crystal; symmetry; theory; optical reflectivity R at 450 nm [%]; optical reflectivity R at 550 nm [%]; optical reflectivity R at 633 nm [%]; optical reflectivity R at 650 nm [%]
Ag₅S; Cmmm; r2SCAN; 47; 52; 50; 50
MgPd4Sb; C2/m; r2SCAN; 48; 53; 58; 59